Simulation summary

We ran r²SCAN on CsRbMn2Zn2As4 (C222) and found that its E_form is -0.55 eV per atom.
We ran HSE on LiGeS2 (Pbam) and found that its E_form is -0.72 eV per atom.
When Ti2GeO6 (I41/amd) is calculated with r²SCAN, the E_form is -2.78 eV per atom.
When Pd3As2Se4 (Pbca) is calculated with GGA-PBEsol, the E_form is -0.31 eV per atom.
We ran r2SCAN+rVV10 on Cs2AgCrTe4 (Fddd) and found that its E_form is -0.60 eV per atom.
We ran r²SCAN on MgTi5O10 (P21/m) and found that its E_form is -3.26 eV per atom.
When Li4Ba6Sr6Ag2Sc6Hf3O24Te6 (F222) is calculated with r²SCAN, the E_form is -2.96 eV per atom.
When B37N35 (Cm) is calculated with r²SCAN, the E_form is -1.28 eV per atom.
We ran r²SCAN on Ba3Sc2O6 (R-3c) and found that its E_form is -3.31 eV per atom.
We ran HSE06+D3 on SrAg2GeS4 (P3221) and found that its E_form is -0.85 eV per atom.
When Ir7PtB8Br (Pmmn) is calculated with r²SCAN, the E_form is -0.23 eV per atom.
When HP-clinoenstatite MgSiO3 is calculated with r²SCAN, the E_form is -3.06 eV per atom. Experiment gives MgSiO3 (enstatite, Pbca) a formation enthalpy of -1547.8 kJ/mol (298 K).
We ran r2SCAN+U on Co2Mn4O11 (P-1) and found that its E_form is -1.61 eV per atom.
When Sc2WO6 (P321) is calculated with r²SCAN, the E_form is -3.21 eV per atom.
When AgAu3V4O16 (P-1) is calculated with r²SCAN, the E_form is -1.46 eV per atom.
When Mo2TcSi (P42/n) is calculated with GGA-PBEsol, the E_form is -0.23 eV per atom.